Q: What does HSE06 give for Nb substituting for Zr in HfZr2TiSi8 in Amm2 (1 in 8)?
A: The substitution energy E_sub is 0.88 eV.

Q: What does PET-MAD-S 1.6 (machine-learned potential) give for P incorporated on the C sublattice (P(C)) (site 1 of 2) in Zr4NiC3 in P63/mmc, No. 194 (1 out of 18)?
A: The substitution energy E_sub is -0.14 eV.

Task: estimate the PBEsol result for Lu incorporated on the Ba sublattice (Lu(Ba)) in Na3Ba3SbBi2 in P31m, No. 157 (1 out of 9).
Answer: substitution energy E_sub 1.65 eV

Q: What does MACE-MPA-0 (machine-learned potential) give for Si incorporated on the Sb sublattice (Si(Sb)) (3-fold site) in BaSb3 in C2/m, No. 12 (1 out of 24)?
A: The substitution energy E_sub is 0.75 eV.

Task: estimate the GAM result for Bi incorporated on the Cu sublattice (Bi(Cu)) in chalcopyrite CuBSe2 (1 out of 10) (remark: doubtful: it includes the strain energy of another functional's geometry).
Answer: substitution energy E_sub 3.67 eV

Q: What does HSE06 give for Mo incorporated on the vanadium sublattice (Mo(V)) in VRh in P4/mmm, No. 123 (1 out of 16)?
A: The substitution energy E_sub is 0.31 eV.

Task: estimate the r2SCAN result for Mo incorporated on the Ag sublattice (Mo(Ag)) in silver(I) dicyanamide (AgC2N3) in Pnma, No. 62 (1 out of 8).
Answer: substitution energy E_sub 1.84 eV

Q: What does PBEsol give for Y incorporated on the La sublattice (Y(La)) in double perovskite MgLa2GeO6 (1 out of 8)?
A: The substitution energy E_sub is 0.27 eV.

Task: estimate the r²SCAN+rVV10 result for Ni incorporated on the Mg sublattice (Ni(Mg)) in magnesium aluminium oxide spinel in Fd-3m, No. 227 (1 out of 8) (remark: doubtful: it includes the strain energy of another functional's geometry).
Answer: substitution energy E_sub 5.01 eV

Q: What does MACE-MPA-0 (machine-learned potential) give for Ge incorporated on the Al sublattice (Ge(Al)) in AgCuAl2S4 in I-42m, No. 121 (1 out of 8)?
A: The substitution energy E_sub is 2.53 eV.

Q: What does LAK give for P incorporated on the Se sublattice (P(Se)) (site 3 of 3) in ZrMoSe3Te in P3m1, No. 156 (1 out of 12) (remark: doubtful: it includes the strain energy of another functional's geometry)?
A: The substitution energy E_sub is 1.37 eV.

Task: estimate the HSE06 result for Cd incorporated on the Au sublattice (Cd(Au)) in CaAuBi in Cmc21, No. 36 (1 out of 8).
Answer: substitution energy E_sub 1.05 eV

Task: estimate the r2SCAN result for Zn incorporated on the Ag sublattice (Zn(Ag)) (site 1 of 3) in SrAg6As2 in P4/mmm, No. 123 (1 out of 24).
Answer: substitution energy E_sub -0.05 eV

Q: What does mBEEF give for Pb incorporated on the Ga sublattice (Pb(Ga)) in Hf2Mn3Ga in P63/mmc, No. 194 (1 out of 6) (remark: doubtful: it includes the strain energy of another functional's geometry)?
A: The substitution energy E_sub is 2.15 eV.

Q: What does r²SCAN+SOC give for N substituting for C (next to 6 Ti) in Ti3TaGa2C2 in P3m1 (1 in 8)?
A: The substitution energy E_sub is -2.00 eV.

Task: estimate the PBEsol result for O incorporated on the N sublattice (O(N)) (site 2 of 4) in In3GaN4 in P3m1, No. 156 (1 out of 16) (remark: doubtful: it includes the strain energy of another functional's geometry).
Answer: substitution energy E_sub -2.24 eV

Task: estimate the LDA result for Al incorporated on the Hg sublattice (Al(Hg)) in KHgC2N2I in Cmcm, No. 63 (1 out of 6) (remark: doubtful: it includes the strain energy of another functional's geometry).
Answer: substitution energy E_sub -0.42 eV

Task: estimate the r2SCAN result for Ta incorporated on the Cu sublattice (Ta(Cu)) (site 1 of 2) in famatinite Cu3SbS4 in I-42m, No. 121 (1 out of 12).
Answer: substitution energy E_sub -0.63 eV

Q: What does PBEsol give for Li incorporated on the Mg sublattice (Li(Mg)) in MgCuIn4 in I4/mcm, No. 140 (1 out of 4)?
A: The substitution energy E_sub is -0.44 eV.

Task: estimate the r2SCAN result for N incorporated on the O sublattice (N(O)) (next to 1 Co) in Sr4TiCoO8 in Cmmm, No. 65 (1 out of 16).
Answer: substitution energy E_sub 4.17 eV

Task: estimate the SevenNet-0 (machine-learned potential) result for As substituting for In in corundum-type In2O3 in R-3c (1 in 12).
Answer: substitution energy E_sub 2.21 eV

Q: What does LDA give for Sn incorporated on the Ga sublattice (Sn(Ga)) (next to 8 Ga and 4 Hf) in HfZrGa6 in P4/mmm, No. 123 (1 out of 24) (remark: doubtful)?
A: The substitution energy E_sub is 0.97 eV.

Task: estimate the PBEsol result for Bi incorporated on the Sb sublattice (Bi(Sb)) in K2Pb2AsSb in P3m1, No. 156 (1 out of 4).
Answer: substitution energy E_sub 0.21 eV

Task: estimate the LDA result for Fe incorporated on the Pd sublattice (Fe(Pd)) in SrZrPdTe3 in P21/m, No. 11 (1 out of 4) (remark: doubtful: it includes the strain energy of another functional's geometry).
Answer: substitution energy E_sub 1.58 eV